Simulation summary

According to RPBE, Sb solute at the Σ19 (116)/[1-10] symmetrical tilt grain boundary of bcc Mo (solute coverage of one atom per 0.61 nm²) (remark: only its sign in r2SCAN was checked against measurements) has a Δ(2γ_int) per solute atom in the Rice-Wang model, solute in the as-cleaved position (negative = embrittling) of -1.28 eV.
At the rev-vdW-DF2 level, AlH(CH3)2* → AlH(CH3)* + CH3* on the (110) face of IrAl, Al/Ir-terminated, with 9.8 F nm⁻² preadsorbed (slab cell with a surface area of 1.02 nm²) (remark: this method puts whole depositions too far uphill; the surface itself rearranges; the layer rearranges into a higher form than its reference, and a lower one may exist; an adsorbed state may be short-lived; it may split as it lands; the layer has a lower arrangement that the search missed; the search may have missed a lower arrangement of the layer; may include a further rebuilding of the surface) shows a reaction energy at infinite separation of the adsorbed species of -0.43 eV.
At the r²SCAN+rVV10 with HSE06 band edges + a polaron self-interaction correction level, gold substituting for magnesium (Au_{Mg}) in ordered Mg0.5Zn0.5Se (P-4m2) (alloy with ordered site occupancies) (remark: this method missed its lab check on levels) shows a zero-phonon transition energy for electron capture by the q = 0 defect of 1.50 eV, a relaxation energy for electron capture in charge state 0 of 0.25 eV, an average vibrational quantum for electron capture by a centre of charge 0 of 28 meV, a Huang–Rhys factor (lower bound) for electron capture in the 0 charge state of 8.9, a classical ΔEb for nonradiative electron capture at charge 0 of 1.60 eV and an emission bandwidth at 300 K for electron capture by a center of charge 0 of 0.28 eV.
At the ωB97M-V//r²SCAN+rVV10 level, the reaction Fe* + 3 F* + 3 Hacac(g) → Fe vacancy + Fe(acac)3(g) + 3 HF(g) at a top Fe atom (originally bonded to 5 F) on FeF3(01-12) at its fivefold site (1.33 nm² slab cell) (remark: r2SCAN+rVV10 missed its lab check on which materials etch; another spin state is close in energy) shows an energy of the overall reaction per atom removed of 3.48 eV.